First-principles data

| Crystal | Space group | Case | Functional | Mean electron mass [m_e] |
|---|---|---|---|---|
| GeSiCSn | I2_12_12_1 | +2% strain along the [010] axis, no transverse cell relaxation | r²SCAN | 0.40 |